Simulation summary

With HSE06, we obtain for a neutral Rh-on-Ir antisite in Ir4Rh5 (space group I4/mmm) (27-atom cell) a density of states within about 0.4 eV of the Fermi level of 0.852 states/eV per atom.
With LDA, we obtain for a V_{Y}⁰ center in CuGe4Pt3Y2 (space group P-4m2) (30-atom cell, from the pure elements) (remark: doubtful: it includes the strain energy of another functional's geometry) a formation energy of 4.47 eV.
With PBEsol, we obtain for the (100) facet of Ca2Rh2Zn (space group C2/c) (14.1 Å film) a density of states within about 0.2 eV of the Fermi level of 0.556 states/eV per atom.
With rVV10, we obtain for Sb substituting for Te (site 1 of 2) in SnTe2 (space group P63mc) (1 in 16) a substitution energy of -0.11 eV.
With PBEsol, we obtain for a Bi_{Ge} center in orthorhombic magnesium germanium nitride (space group Pna21) (1 in 8) a net spin moment of the cell of 0.926 μB and a largest spin moment on one atom of 0.185 μB.
Calculations on a slab cut parallel to the (001) plane of lead dichloride (PbCl2) (about 9 Å thick) with rev-vdW-DF2 yield a lattice constant a of 4.477 Å, a lattice constant b of 7.530 Å, a mean distance to the nearest neighbour of 2.832 Å and a height between the outermost atoms of 7.787 Å.
With WC, we obtain for the (100) surface of Cs2PdH4 (space group P42/mnm) (6.1 Å film) an ionization potential of 3.96 eV.
Calculations on the (11-20) surface of Ir3Si2 (space group P-3m1) (7.9 Å film) with HSE12 yield a density of states within about 0.2 eV of the Fermi level of 0.355 states/eV per atom.
Calculations on an Au_{B} center (site 1 of 2) in boron nitride (BN) (space group P-6m2) (12.5% Au) with DSH (remark: doubtful) yield a net spin moment of the cell of 0.222 μB and a largest spin moment on one atom of 0.044 μB.
Calculations on the (001) surface of Zr3NbN3 (space group Cmcm) (9.2 Å film) with r²SCAN+SOC yield a density of states within about 0.2 eV of the Fermi level of 0.514 states/eV per atom.
Calculations on a Pd_{Nb} center in L12 NbRu3 (1 in 8) with AM05 (remark: doubtful: it includes the strain energy of another functional's geometry) yield a substitution energy of 1.66 eV.
Calculations on a V_{N}⁰ center (site 4 of 7) in Al4Ga4N7P (space group Cm) (32-atom cell) with r2SCAN yield a mean outward shift of the defect site's first shell of neighbours of -0.004 Å and a largest shift of a host atom of 0.240 Å.
Calculations on BrO2U (space group Cmcm) with TASK yield a computed band gap of 0.18 eV.
Calculations on Be substituting for Pt in Pt (space group I4/mmm) (1 in 36) with r2SCAN yield a density of states within about 0.4 eV of the Fermi level of 1.321 states/eV per atom.
With HISS, we obtain for the (100) facet of BY (space group Cmcm) (5.3 Å film) a density of states within about 0.2 eV of the Fermi level of 0.394 states/eV per atom.
With HSE06, we obtain for Hg substituting for Cd in Mg3CdO4 (space group Cmmm) (1 in 4) a substitution energy of 2.37 eV.